PET-OMAD-S (machine-learned potential) gives HfSiGe5C7 [Cm] a shear modulus (Hill average) of 100.0 GPa, a Young's modulus (Hill average) of 251.7 GPa, a highest zone-centre vibration of the computed cell of 795.4 cm⁻¹, an energy of mixing from HfSi6C7 and HfGe6C7 in the Imm2 structure of 7.978 meV/atom, a Poisson's ratio (Hill average) of 0.258 and a longitudinal speed of sound in a polycrystal of 6.954 km/s. PET-OMat-S (machine-learned potential) gives Ga10AlInSb8As4 [P1] a shear modulus (Hill average) of 29.29 GPa, a Young's modulus (Hill average) of 72.78 GPa, a highest zone-centre vibration of the computed cell of 326.6 cm⁻¹, an energy of mixing from Ga5AlSb4As2 and Ga5InSb4As2 in the Cm structure of -0.116 meV/atom, a Poisson's ratio (Hill average) of 0.243 and a Vickers hardness (empirical estimate) of 4.422 GPa. PET-MAD-S 1.6 (machine-learned potential) predicts that BaSrPo2 [P4/mmm] has a shear modulus (Hill average) of 17.48 GPa, a Young's modulus (Hill average) of 44.25 GPa, an energy of mixing from BaPo and SrPo in the Fm-3m structure of 25.58 meV/atom, a Poisson's ratio (Hill average) of 0.266, a longitudinal speed of sound in a polycrystal of 2.967 km/s and a transverse speed of sound in a polycrystal of 1.675 km/s. PET-OMat-S (machine-learned potential) gives LaVNiP2 [I-4m2] a shear modulus (Hill average) of 44.05 GPa, a Young's modulus (Hill average) of 115.0 GPa, an elastic constant C11 of 159.1 GPa, an elastic constant C12 of 79.34 GPa, an elastic constant C13 of 75.18 GPa and an elastic constant C33 of 118.9 GPa. MACE-MPA-0 (machine-learned potential) gives YScIr [P-62m] a shear modulus (Hill average) of 27.64 GPa, a Young's modulus (Hill average) of 75.44 GPa, an elastic constant C11 of 122.3 GPa, an elastic constant C12 of 82.22 GPa, an elastic constant C13 of 77.55 GPa and an elastic constant C33 of 117.9 GPa. SevenNet-0 (machine-learned potential) gives IrCo9 [P-6m2] a shear modulus (Hill average) of 70.58 GPa, a Young's modulus (Hill average) of 189.1 GPa, an elastic constant C11 of 324.2 GPa, an elastic constant C12 of 202.0 GPa, an elastic constant C13 of 108.0 GPa and an elastic constant C33 of 303.6 GPa. PET-OMAD-S (machine-learned potential) predicts that Hf2ZrZnP [Cmc21] has a shear modulus (Hill average) of 49.83 GPa, a Young's modulus (Hill average) of 130.8 GPa, a highest zone-centre vibration of the computed cell of 435.7 cm⁻¹, an energy of mixing from Zr3ZnP and Hf3ZnP in the Cmcm structure of 0.212 meV/atom, a Poisson's ratio (Hill average) of 0.312 and a longitudinal speed of sound in a polycrystal of 4.368 km/s. DFT-HSE06 predicts that ScGa2CrO6 [R3] has a shear modulus (Hill average) of 95.54 GPa, a Young's modulus (Hill average) of 249.5 GPa, an elastic constant C11 of 370.3 GPa, an elastic constant C12 of 175.9 GPa, an elastic constant C13 of 132.3 GPa and an elastic constant C33 of 319.4 GPa. PET-OMat-S (machine-learned potential) predicts that HfMoN2 [Pnma] has a shear modulus (Hill average) of 162.5 GPa, a Young's modulus (Hill average) of 411.8 GPa, a Poisson's ratio (Hill average) of 0.267, a longitudinal speed of sound in a polycrystal of 6.665 km/s, a transverse speed of sound in a polycrystal of 3.757 km/s and an elastic Debye temperature of 561.1 K. PET-OMat-S (machine-learned potential) predicts that Cs4AsP5 [Cm] has a shear modulus (Hill average) of 7.44 GPa, a Young's modulus (Hill average) of 18.78 GPa, a highest zone-centre vibration of the computed cell of 486.7 cm⁻¹, a Poisson's ratio (Hill average) of 0.262, a longitudinal speed of sound in a polycrystal of 2.651 km/s and a transverse speed of sound in a polycrystal of 1.504 km/s. PET-OMAD-S (machine-learned potential) predicts that Ba5Mg4Ga [P4/mmm] has a shear modulus (Hill average) of 10.09 GPa, a Young's modulus (Hill average) of 25.54 GPa, an elastic constant C11 of 25.05 GPa, an elastic constant C12 of 13.70 GPa, an elastic constant C13 of 15.59 GPa and an elastic constant C33 of 24.04 GPa. PET-MAD-S 1.6 (machine-learned potential) gives Zr3Pt3Zn2Ga [Amm2] a shear modulus (Hill average) of 56.09 GPa, a Young's modulus (Hill average) of 150.0 GPa, a highest zone-centre vibration of the computed cell of 228.4 cm⁻¹, a Poisson's ratio (Hill average) of 0.337, a longitudinal speed of sound in a polycrystal of 4.510 km/s and a transverse speed of sound in a polycrystal of 2.235 km/s. DFT-HSE06 gives ScSbO4 [Cmmm] a shear modulus (Hill average) of 102.5 GPa, a Young's modulus (Hill average) of 261.6 GPa, a Poisson's ratio (Hill average) of 0.276, a longitudinal speed of sound in a polycrystal of 7.822 km/s, a transverse speed of sound in a polycrystal of 4.353 km/s and an elastic Debye temperature of 634.0 K. DFT-r2SCAN predicts that Ti2Au2AlTl [P-4m2] has a shear modulus (Hill average) of 47.67 GPa, a Young's modulus (Hill average) of 126.4 GPa, an energy of mixing from TiAuAl and TiAuTl in the F-43m structure of -4.908 meV/atom, a Poisson's ratio (Hill average) of 0.326, a longitudinal speed of sound in a polycrystal of 4.295 km/s and a transverse speed of sound in a polycrystal of 2.183 km/s. PET-OMat-S (machine-learned potential) gives Sr4Mg3Zn2 [C2/m] a shear modulus (Hill average) of 11.03 GPa, a Young's modulus (Hill average) of 28.01 GPa, a Poisson's ratio (Hill average) of 0.270, a longitudinal speed of sound in a polycrystal of 3.393 km/s, a transverse speed of sound in a polycrystal of 1.906 km/s and an elastic Debye temperature of 195.6 K. MACE-MPA-0 (machine-learned potential) predicts that Cr3MoFe16Rh4 [P-43m] has a shear modulus (Hill average) of 104.6 GPa, a Young's modulus (Hill average) of 264.1 GPa, a highest zone-centre vibration of the computed cell of 307.1 cm⁻¹, an energy of mixing from CrFe4Rh and MoFe4Rh in the F-43m structure of 0.917 meV/atom, a Poisson's ratio (Hill average) of 0.263 and a longitudinal speed of sound in a polycrystal of 6.053 km/s. DFT-PBEsol gives SrLaAgTe3 [P21/m] a shear modulus (Hill average) of 19.27 GPa, a Young's modulus (Hill average) of 49.38 GPa, a highest zone-centre vibration of the computed cell of 143.3 cm⁻¹, a Poisson's ratio (Hill average) of 0.281, a longitudinal speed of sound in a polycrystal of 3.209 km/s and a transverse speed of sound in a polycrystal of 1.771 km/s. DFT-PBEsol gives Cs2BaCd2Se4 [C2/m] a shear modulus (Hill average) of 11.92 GPa, a Young's modulus (Hill average) of 29.91 GPa, a Poisson's ratio (Hill average) of 0.254, a longitudinal speed of sound in a polycrystal of 2.661 km/s and a transverse speed of sound in a polycrystal of 1.528 km/s. PET-OMat-S (machine-learned potential) predicts that AuSbTe [C2/m] has a shear modulus (Hill average) of 14.44 GPa, a Young's modulus (Hill average) of 35.43 GPa, a Poisson's ratio (Hill average) of 0.227, a longitudinal speed of sound in a polycrystal of 2.181 km/s, a transverse speed of sound in a polycrystal of 1.296 km/s and an elastic Debye temperature of 139.5 K. MACE-MPA-0 (machine-learned potential) gives Sc8FeCu2 [C2/m] a shear modulus (Hill average) of 31.72 GPa, a Young's modulus (Hill average) of 82.93 GPa, a Poisson's ratio (Hill average) of 0.307, a longitudinal speed of sound in a polycrystal of 5.293 km/s, a transverse speed of sound in a polycrystal of 2.793 km/s and an elastic Debye temperature of 341.7 K. SevenNet-0 (machine-learned potential) gives Hg2Zn3Se5 [Imm2] a shear modulus (Hill average) of 15.83 GPa, a Young's modulus (Hill average) of 42.89 GPa, a Poisson's ratio (Hill average) of 0.354, a longitudinal speed of sound in a polycrystal of 3.355 km/s, a transverse speed of sound in a polycrystal of 1.593 km/s and an elastic Debye temperature of 179.2 K. MACE-MPA-0 (machine-learned potential) predicts that VPd11 [Cmmm] has a shear modulus (Hill average) of 56.35 GPa, a Young's modulus (Hill average) of 151.2 GPa, a Poisson's ratio (Hill average) of 0.342, a longitudinal speed of sound in a polycrystal of 4.588 km/s, a transverse speed of sound in a polycrystal of 2.251 km/s and an elastic Debye temperature of 303.8 K. DFT-PBEsol gives Zr2SiGeO8 [I-4m2] a shear modulus (Hill average) of 91.47 GPa, a Young's modulus (Hill average) of 240.2 GPa, an energy of mixing from ZrSiO4 and ZrGeO4 in the I41/amd structure of 6.626 meV/atom, a Poisson's ratio (Hill average) of 0.313, a longitudinal speed of sound in a polycrystal of 8.193 km/s and a transverse speed of sound in a polycrystal of 4.274 km/s. PET-OMat-S+D3(BJ) (machine-learned potential) gives Na3CrSiCO7 [P21/m] a shear modulus (Hill average) of 29.86 GPa, a Young's modulus (Hill average) of 79.59 GPa, a Poisson's ratio (Hill average) of 0.333, a longitudinal speed of sound in a polycrystal of 6.305 km/s, a transverse speed of sound in a polycrystal of 3.157 km/s and an elastic Debye temperature of 465.2 K.